Relaxed structures from a DFT study of these cases, among others:
- the reaction PbBr* + F* + HBr(g) → PbBr2* + HF(g) at a top Pb atom (originally bonded to 7 F) on β-PbF2(111)
- the reaction PbBr2* → Pb vacancy + PbBr2(g) at a top Pb atom (originally bonded to 7 F) on β-PbF2(111)
- the reaction Pb* + 2 F* → Pb vacancy + PbF2(g) at a top Pb atom (originally bonded to 7 F) on β-PbF2(111)
- the reaction Pb* + 2 F* + 2 HBr(g) → Pb vacancy + PbBr2(g) + 2 HF(g) at a top Pb atom (originally bonded to 7 F) on β-PbF2(111)
- the etch reaction PbF2(s) + 2 HBr(g) → PbBr2(g) + 2 HF(g) of bulk PbF2 (Fm-3m)
- the reaction PbBr* + F* + SiBr4(g) → PbBr2* + SiFBr3(g) at a top Pb atom (originally bonded to 7 F) on β-PbF2(111)
- the reaction Pb* + 2 F* + 2 SiBr4(g) → Pb vacancy + PbBr2(g) + 2 SiFBr3(g) at a top Pb atom (originally bonded to 7 F) on β-PbF2(111)
- a top Pb atom (originally bonded to 7 F) carrying 1 Br (the surface has 1 F fewer) on β-PbF2(111)

They can include metastable forms and reference structures, such as a clean host or a free molecule. Learned potentials proposed many of the starting structures, and made any amorphous part.

A slab (2 Br, 52 F and 27 Pb atoms), relaxed in r2SCAN+rVV10 with the first 18 atoms held:
81
Lattice="12.4969 0 0 6.2484 10.8226 0 0 0 27.5" pbc="T T F"
F 4.166 0.001 6.001
F 8.331 0.001 6
F 12.496 0.004 6
F 2.083 3.609 6.001
F 6.249 3.609 6
F 10.413 3.61 6.001
F 4.167 7.217 6
F 8.331 7.219 6
F 12.497 7.216 6.001
Pb 4.162 2.405 6.655
Pb 8.329 2.406 6.654
Pb 12.493 2.402 6.655
Pb 6.244 6.012 6.654
Pb 10.411 6.012 6.655
Pb 14.575 6.012 6.655
Pb 8.329 9.618 6.656
Pb 12.495 9.621 6.655
Pb 16.66 9.619 6.654
F 6.252 1.205 7.534
F 2.073 1.202 7.552
F 10.417 1.204 7.557
F 4.169 4.82 7.55
F 8.332 4.814 7.557
F 12.493 4.81 7.564
F 6.246 8.419 7.558
F 10.407 8.414 7.551
F 14.589 8.417 7.55
F 4.15 2.39 9.087
F 8.328 2.407 9.103
F 12.506 2.422 9.113
F 6.259 6.001 9.115
F 10.434 6.015 9.112
F 14.546 5.995 9.107
F 8.358 9.637 9.106
F 12.479 9.617 9.087
F 16.656 9.638 9.115
Pb 2.082 1.202 10.008
Pb 6.249 1.204 9.984
Pb 10.412 1.192 10.031
Pb 4.171 4.823 10.015
Pb 8.319 4.813 10.031
Pb 12.495 4.812 10.031
Pb 6.237 8.412 10.039
Pb 10.409 8.42 10.009
Pb 14.59 8.419 10.014
F 8.325 0.015 10.84
F 6.257 3.597 10.839
F 16.651 7.209 10.782
F 0.015 0.001 10.897
F 8.341 7.233 10.897
F 10.39 10.81 10.947
F 10.399 3.601 11.005
F 14.578 3.621 10.979
F 12.507 7.208 10.979
F 10.422 1.125 12.523
F 2.076 1.213 12.524
F 6.217 1.185 12.479
F 4.221 4.841 12.506
F 8.262 4.857 12.522
F 6.201 8.391 12.518
F 10.418 8.409 12.524
F 14.634 8.453 12.507
F 12.491 4.809 12.551
Pb 0.062 0.035 13.399
Pb 4.166 0.003 13.393
Pb 8.26 0.029 13.386
Pb 6.239 3.536 13.387
Pb 2.088 3.609 13.402
Pb 10.407 3.603 13.411
Pb 12.498 7.219 13.403
Pb 16.599 7.181 13.449
Pb 8.391 7.255 13.399
F 4.175 2.395 14.029
F 8.293 2.385 14.022
F 12.506 2.395 14.005
F 10.408 6.028 14.004
F 14.604 6.029 14.044
F 8.342 9.628 14.034
F 12.493 9.637 14.03
Br 6.194 5.945 15.308
Br 16.578 9.611 15.308

A slab (2 Br, 52 F and 27 Pb atoms), relaxed in r2SCAN+rVV10 with the first 18 atoms held:
81
Lattice="12.4969 0 0 6.2484 10.8226 0 0 0 27.5" pbc="T T F"
F 4.166 0.001 6.001
F 8.331 0.001 6
F 12.496 0.004 6
F 2.083 3.609 6.001
F 6.249 3.609 6
F 10.413 3.61 6.001
F 4.167 7.217 6
F 8.331 7.219 6
F 12.497 7.216 6.001
Pb 4.162 2.405 6.655
Pb 8.329 2.406 6.654
Pb 12.493 2.402 6.655
Pb 6.244 6.012 6.654
Pb 10.411 6.012 6.655
Pb 14.575 6.012 6.655
Pb 8.329 9.618 6.656
Pb 12.495 9.621 6.655
Pb 16.66 9.619 6.654
F 2.068 1.2 7.538
F 6.253 1.21 7.521
F 4.175 4.824 7.542
F 12.504 4.805 7.541
F 10.402 8.421 7.535
F 10.418 1.19 7.554
F 8.326 4.816 7.637
F 6.237 8.421 7.564
F 14.6 8.421 7.651
F 4.094 2.378 9.054
F 8.351 2.397 9.111
F 12.511 2.398 9.062
F 6.262 6.014 9.12
F 10.48 6.031 9.104
F 14.563 6.042 9.087
F 12.522 9.594 9.08
F 16.601 9.596 9.1
F 8.334 9.667 9.066
Pb 2.064 1.199 9.963
Pb 6.24 1.21 9.981
Pb 10.402 1.185 9.978
Pb 4.174 4.832 9.982
Pb 12.505 4.819 9.969
Pb 6.228 8.402 9.993
Pb 10.413 8.414 9.982
Pb 14.624 8.438 10.099
Pb 8.285 4.799 10.222
F 6.141 3.541 10.715
F 8.283 0.115 10.784
F 4.221 7.142 10.779
F 8.343 7.428 10.815
F 10.661 3.476 10.927
F 0.061 0.026 10.989
F 4.063 0.026 10.992
F 2.077 3.555 11.021
F 12.386 7.133 10.957
F 6.886 5.663 12.131
F 16.021 9.305 12.17
F 8.376 3.109 12.256
F 9.921 5.702 12.388
F 6.153 1.196 12.479
F 10.466 1.238 12.549
F 4.224 4.732 12.523
F 10.43 8.478 12.529
F 2.171 1.269 12.587
F 12.468 4.734 12.568
F 6.267 8.415 12.558
F 14.504 6.604 12.731
F 13.169 9.179 12.693
Pb 8.41 0.061 13.172
Pb 10.477 3.563 13.229
Pb 12.317 7.106 13.203
Pb 4.127 0.069 13.324
Pb 2.12 3.581 13.342
Pb 6.178 3.657 13.263
Pb 4.236 7.278 13.282
Pb 8.26 7.274 13.262
Pb 0.022 0.018 13.391
F 12.604 2.367 13.917
F 8.33 9.722 13.902
F 4.102 2.394 14.016
Br 16.382 9.531 15.346
Br 6.366 5.897 15.379

A slab (2 Br, 52 F and 27 Pb atoms), relaxed in r2SCAN+rVV10 with the first 18 atoms held:
81
Lattice="12.4969 0 0 6.2484 10.8226 0 0 0 27.5" pbc="T T F"
F 4.166 0.001 6.001
F 8.331 0.001 6
F 12.496 0.004 6
F 2.083 3.609 6.001
F 6.249 3.609 6
F 10.413 3.61 6.001
F 4.167 7.217 6
F 8.331 7.219 6
F 12.497 7.216 6.001
Pb 4.162 2.405 6.655
Pb 8.329 2.406 6.654
Pb 12.493 2.402 6.655
Pb 6.244 6.012 6.654
Pb 10.411 6.012 6.655
Pb 14.575 6.012 6.655
Pb 8.329 9.618 6.656
Pb 12.495 9.621 6.655
Pb 16.66 9.619 6.654
F 2.066 1.212 7.53
F 6.254 1.206 7.529
F 10.422 1.205 7.544
F 8.335 4.818 7.544
F 10.412 8.402 7.53
F 4.156 4.83 7.551
F 6.239 8.415 7.618
F 14.591 8.4 7.552
F 12.499 4.815 7.676
F 4.189 2.384 9.053
F 8.312 2.396 9.06
F 12.499 2.453 9.116
F 6.255 6.033 9.091
F 10.454 5.992 9.116
F 14.505 5.97 9.137
F 8.346 9.629 9.08
F 16.682 9.619 9.092
F 12.489 9.654 9.052
Pb 2.087 1.194 9.976
Pb 6.25 1.205 9.967
Pb 10.403 1.178 9.974
Pb 4.184 4.828 9.996
Pb 8.303 4.816 9.974
Pb 10.408 8.429 9.975
Pb 14.603 8.428 9.996
Pb 6.222 8.404 10.13
Pb 12.512 4.82 10.152
F 16.569 7.163 10.714
F 12.527 0.161 10.831
F 8.484 7.164 10.829
F 8.297 0.026 10.887
F 2.226 3.513 10.91
F 6.253 3.567 10.889
F 12.486 7.388 10.91
F 4.181 0.011 10.968
F 10.203 3.488 10.956
F 6.281 6.779 12.187
F 17.342 9.267 12.187
F 13.941 5.646 12.36
F 6.11 1.126 12.522
F 10.346 1.21 12.539
F 2.166 1.277 12.531
F 12.468 2.989 12.46
F 4.133 4.738 12.541
F 8.302 4.75 12.538
F 10.904 5.698 12.46
F 14.497 8.429 12.54
F 10.519 8.456 12.531
F 7.685 9.249 12.61
Pb 12.406 0.093 13.176
Pb 2.15 3.559 13.238
Pb 8.365 7.092 13.175
Pb 4.216 7.245 13.242
Pb 12.487 7.301 13.239
Pb 4.211 0.029 13.337
Pb 10.297 3.542 13.251
Pb 6.2 3.575 13.38
Pb 14.528 10.799 13.382
F 8.217 2.341 13.934
F 4.223 2.339 14.049
F 12.467 9.708 14.049
Br 6.247 6.048 15.312
Br 16.687 9.606 15.311

A slab (2 Br, 52 F and 27 Pb atoms), relaxed in r2SCAN+rVV10 with the first 18 atoms held:
81
Lattice="12.4969 0 0 6.2484 10.8226 0 0 0 27.5" pbc="T T F"
F 4.166 0.001 6.001
F 8.331 0.001 6
F 12.496 0.004 6
F 2.083 3.609 6.001
F 6.249 3.609 6
F 10.413 3.61 6.001
F 4.167 7.217 6
F 8.331 7.219 6
F 12.497 7.216 6.001
Pb 4.162 2.405 6.655
Pb 8.329 2.406 6.654
Pb 12.493 2.402 6.655
Pb 6.244 6.012 6.654
Pb 10.411 6.012 6.655
Pb 14.575 6.012 6.655
Pb 8.329 9.618 6.656
Pb 12.495 9.621 6.655
Pb 16.66 9.619 6.654
F 10.413 8.419 7.541
F 2.076 1.212 7.551
F 6.255 1.211 7.551
F 10.414 1.206 7.559
F 4.168 4.82 7.61
F 8.332 4.806 7.562
F 12.495 4.807 7.563
F 6.238 8.414 7.557
F 14.59 8.413 7.557
F 4.164 2.352 9.099
F 8.351 2.382 9.086
F 12.474 2.381 9.087
F 6.304 6.013 9.129
F 14.522 6.012 9.129
F 10.412 6.06 9.07
F 8.371 9.623 9.069
F 12.454 9.623 9.068
F 16.661 9.681 9.103
Pb 2.1 1.217 9.986
Pb 6.228 1.216 9.984
Pb 10.412 1.198 10.022
Pb 8.321 4.838 10
Pb 12.505 4.837 10.001
Pb 6.247 8.382 10.006
Pb 10.413 8.421 9.965
Pb 14.578 8.383 10.006
Pb 4.165 4.79 10.238
F 16.66 7.364 10.68
F 6.464 3.496 10.841
F 14.361 3.495 10.844
F 8.364 7.227 10.906
F 12.46 7.226 10.903
F 8.324 0.041 10.996
F 12.502 0.039 10.997
F 10.413 10.812 10.989
F 10.412 3.58 11.061
F 4.165 3.065 12.223
F 15.252 5.65 12.157
F 5.573 5.651 12.155
F 6.21 8.485 12.528
F 14.613 8.486 12.527
F 1.978 1.102 12.553
F 6.35 1.102 12.552
F 10.413 1.067 12.579
F 8.278 4.809 12.574
F 12.548 4.809 12.575
F 10.411 8.59 12.552
Pb 6.312 3.652 13.262
Pb 14.516 3.653 13.265
Pb 4.163 7.156 13.271
Pb 10.413 10.765 13.332
Pb 0.092 0.061 13.356
Pb 8.236 0.06 13.355
Pb 10.413 3.633 13.408
Pb 8.316 7.249 13.372
Pb 12.508 7.249 13.37
F 8.343 2.379 13.902
F 12.484 2.379 13.903
F 10.412 6.105 13.886
F 8.394 9.642 14.038
F 12.43 9.643 14.037
Br 6.249 6.067 15.342
Br 14.564 6.073 15.344

A molecule (2 Br and 1 Pb atoms), relaxed in r2SCAN+rVV10:
3
pbc="F F F"
Pb 0.924 0.388 0.5
Br 0.633 -1.541 -1.226
Br -1.557 1.153 0.725
